First-principles data

When electron carriers in Cu₂TeSe₃ (Cc, monoclinic) is calculated with HSE06 + SOC, the Seebeck coefficient at 300 K (doping 1e+18 per cm³) is -419 μV/K, the Seebeck coefficient at 300 K (doping 1e+19 per cm³) is -230 μV/K, the Seebeck coefficient at 300 K (doping 1e+20 per cm³) is -100 μV/K and the Seebeck coefficient at 300 K (doping 1e+21 per cm³) is -45 μV/K. When hole carriers in cubic pyrochlore scandium digermanate is calculated with HSE06 + SOC, the Seebeck coefficient at 300 K (doping 1e+18 per cm³) is 766 μV/K, the Seebeck coefficient at 300 K (doping 1e+19 per cm³) is 568 μV/K, the Seebeck coefficient at 300 K (doping 1e+20 per cm³) is 370 μV/K and the Seebeck coefficient at 300 K (doping 1e+21 per cm³) is 182 μV/K. We ran HSE06 + SOC on hole carriers in alpha-BIBO and found that its Seebeck coefficient at 300 K (doping 1e+18 per cm³) is 636 μV/K, its Seebeck coefficient at 300 K (doping 1e+19 per cm³) is 438 μV/K, its Seebeck coefficient at 300 K (doping 1e+20 per cm³) is 244 μV/K and its Seebeck coefficient at 300 K (doping 1e+21 per cm³) is 69 μV/K. When hole carriers in alpha-Ga₄GeO₈ (C2/m, monoclinic) is calculated with HSE06 + SOC (remark: The holes are so heavy that they may hop rather than move in bands, which the calculation assumes), the Seebeck coefficient at 300 K (doping 1e+18 per cm³) is 712 μV/K, the Seebeck coefficient at 300 K (doping 1e+19 per cm³) is 514 μV/K, the Seebeck coefficient at 300 K (doping 1e+20 per cm³) is 317 μV/K and the Seebeck coefficient at 300 K (doping 1e+21 per cm³) is 127 μV/K. We ran HSE06 + SOC on electrons in Cd2TeS (I-42d) and found that its Seebeck coefficient at 300 K (doping 1e+18 per cm³) is -234 μV/K, its Seebeck coefficient at 300 K (doping 1e+19 per cm³) is -82 μV/K and its Seebeck coefficient at 300 K (doping 1e+20 per cm³) is -22 μV/K. When electrons in MgBe2P2 (P-3m1) is calculated with r2SCAN + SOC, the Seebeck coefficient at 300 K (doping 1e+18 per cm³) is -411 μV/K, the Seebeck coefficient at 300 K (doping 1e+19 per cm³) is -220 μV/K and the Seebeck coefficient at 300 K (doping 1e+20 per cm³) is -72 μV/K. We ran r2SCAN + SOC on hole carriers in tungsten(IV) selenide (P6₃mc, hexagonal) (remark: The undoped crystal's own electrons and holes change the coefficient by 10 μV/K or more up to 10¹⁸ per cm³ at 900 K, and the second set's often at heavier doping and lower temperature too. Those values hang on the gap, and on giving electrons and holes the same relaxation time. r2SCAN usually makes a gap too narrow. HSE06 gives these bands a gap of 1.46 eV) and found that its Seebeck coefficient at 300 K (doping 1e+18 per cm³) is 484 μV/K, its Seebeck coefficient at 300 K (doping 1e+19 per cm³) is 290 μV/K, its Seebeck coefficient at 300 K (doping 1e+20 per cm³) is 137 μV/K and its Seebeck coefficient at 300 K (doping 1e+21 per cm³) is 38 μV/K. We ran HSE06 + SOC on hole carriers in anti-K2NiF4-type Ba₄As₂O and found that its Seebeck coefficient at 300 K (doping 1e+18 per cm³) is 395 μV/K, its Seebeck coefficient at 300 K (doping 1e+19 per cm³) is 207 μV/K, its Seebeck coefficient at 300 K (doping 1e+20 per cm³) is 76 μV/K and its Seebeck coefficient at 300 K (doping 1e+21 per cm³) is 55 μV/K.